Within SCAN, Li2SiSe3 (space group Cmc21) (remark: doubtful: it includes the strain energy of another functional's geometry) is found to have a ΔHf of -1.0 eV atom⁻¹.

YScGa2N4 (space group R3m) was studied in DFT-PBEsol, where its ΔHf equals -1.0 eV atom⁻¹.

Within DFT-PBEsol, Al2TaNbO8 (space group P2) is found to have a ΔHf of -3.0 eV atom⁻¹.

Ba2ScS4 (space group I4/mmm) was studied in DFT-PBEsol, where its ΔHf equals -1.9 eV atom⁻¹.

Within DFT-r2SCAN, Ag2InBi3 (space group Amm2) is found to have a ΔHf of 0.1 eV atom⁻¹.

NaCrSe2 (space group R-3m) was studied in PET-OMat-S (machine-learned potential), where its ΔHf equals -0.8 eV atom⁻¹.

Mo3Pt2Cu3 (space group R32) was studied in optB88-vdW (remark: doubtful: it includes the strain energy of another functional's geometry), where its ΔHf equals 0.1 eV atom⁻¹.

Within TPSS, MgSnO3 (space group Cmcm) (remark: doubtful: it includes the strain energy of another functional's geometry) is found to have a ΔHf of -2.0 eV atom⁻¹.

Within rMS-RPBEl, Bi2MoO6 (space group I-42m) is found to have a ΔHf of -1.3 eV atom⁻¹.

Cd4Pb3S6Se (space group R3m) was studied in DFT-PBEsol, where its ΔHf equals -0.5 eV atom⁻¹.

MgZn5Se6 (space group P-62m) was studied in SG4, where its ΔHf equals -0.6 eV atom⁻¹.

VNi (space group R-3m) was studied in DFT-r2SCAN, where its ΔHf equals 0.0 eV atom⁻¹.

Within DFT-r2SCAN, TaNbIr (space group Fmmm) is found to have a ΔHf of -0.5 eV atom⁻¹.

Within MACE-MPA-0 (machine-learned potential), Ti2GeSiO8 (space group I-4) is found to have a ΔHf of -2.6 eV atom⁻¹.

Within MACE-MPA-0 (machine-learned potential), CoPd2Ni9 (space group I4/mmm) (I4/mmm configuration, 67% heteroatomic pairs) is found to have a ΔHf of 0.0 eV atom⁻¹.

ScGa3Al3Sb7 (space group R3m) was studied in DFT-HSE06 (remark: doubtful: it includes the strain energy of another functional's geometry), where its ΔHf equals -0.3 eV atom⁻¹.

Within PET-OMAD-S (machine-learned potential), KSbN2 (space group Fd-3m) is found to have a ΔHf of 0.5 eV atom⁻¹.

Within r2SCAN+SOC, Ag7Al (space group P-1) (remark: doubtful: it includes the strain energy of another functional's geometry) is found to have a ΔHf of 0.0 eV atom⁻¹.

RhPt8 (space group I4/mmm) was studied in DFT-r2SCAN, where its ΔHf equals 0.0 eV atom⁻¹.

Within r2SCAN+rVV10, TaW3Se8 (space group Imm2) (remark: doubtful: it includes the strain energy of another functional's geometry) is found to have a ΔHf of -0.7 eV atom⁻¹.

Within DFT-r2SCAN, BaAg2VTeS2Se (space group P1) (remark: doubtful: it includes the strain energy of another functional's geometry) is found to have a ΔHf of -0.9 eV atom⁻¹.

Measurements on Ag3Sn (Pmmn) find a formation enthalpy of -16.8 kJ/mol (298 K). Within RPA@r2SCAN, ε-Ag3Sn is found to have a ΔHf of 0.0 eV atom⁻¹.

ZrAuCuIn (space group F-43m) was studied in RPA@r2SCAN, where its ΔHf equals -0.4 eV atom⁻¹.

W4GeC2As (space group P-6m2) was studied in MACE-MPA-0 (machine-learned potential), where its ΔHf equals 0.0 eV atom⁻¹.

Within DFT-r2SCAN, CaAl2Te4 (space group I422) is found to have a ΔHf of -0.9 eV atom⁻¹.

CuZnAlSe3 (space group Cm) was studied in SG4, where its ΔHf equals -0.6 eV atom⁻¹.

SrTaO2 (space group C2/m) was studied in vdW-DF-C09, where its ΔHf equals -2.2 eV atom⁻¹.

CaGa2Po4 (space group I422) was studied in PET-MAD-S 1.6 (machine-learned potential), where its ΔHf equals -0.6 eV atom⁻¹.

InGaAl2BP5 (space group Cm) was studied in DFT-PBEsol, where its ΔHf equals -0.3 eV atom⁻¹.

Within PET-MAD-S 1.6 (machine-learned potential), Rb2GeH5F (space group I4mm) is found to have a ΔHf of -0.6 eV atom⁻¹.

Au6BBi2 (space group Fm-3m) was studied in DFT-PBEsol, where its ΔHf equals 0.1 eV atom⁻¹.

W3Sn (space group Pm-3n) was studied in DFT (LDA), where its ΔHf equals 0.3 eV atom⁻¹.